Calculated properties

At the DFT (r2SCAN) level, Ti4TaGe3 (I4/mcm) shows a lattice constant a of 9.993 Å and a lattice constant c of 5.170 Å.
According to DFT (r2SCAN), In3GaSb4 (C2) has a lattice constant a of 18.25 Å, a lattice constant b of 3.196 Å and a lattice constant c of 8.140 Å.
According to r²SCAN+D3(BJ), Pt2SSe3 (Cm) has a lattice constant a of 12.25 Å, a lattice constant b of 3.681 Å, a lattice constant c of 12.31 Å, a density of 8.889 g/cm³, a mean distance to the nearest neighbour of 2.463 Å and a β of the conventional cell of 117.5 °.
According to DFT (r2SCAN), Pd6AgSb (P4/mmm) has a lattice constant a of 5.593 Å and a lattice constant c of 4.044 Å.
At the DFT (r2SCAN) level, Mg2NiO3 (P-3m1) shows a lattice constant a of 2.974 Å and a lattice constant c of 7.210 Å.
According to rVV10, Si substituting for W in 2H-WSe2 (P63/mmc) (1 in 8) has a lattice constant a of 3.400 Å, a lattice constant c of 13.02 Å, a mean distance from the doped site to its 6 nearest neighbours of 2.542 Å and a change in volume per atom of 1.581 %.
According to DFT-PBEsol, Li substituting for Ni (site 4 of 4) in Fe4Pt3Ni7 (P4/mmm) (14.3% Li) has a lattice constant a of 2.589 Å, a lattice constant c of 25.30 Å, a mean distance from the doped site to its 12 nearest neighbours of 2.683 Å and a change in volume per atom of 2.722 %.
At the DFT-PBEsol level, Sr3CaSe4 (Pm-3m) shows a lattice constant a of 6.132 Å.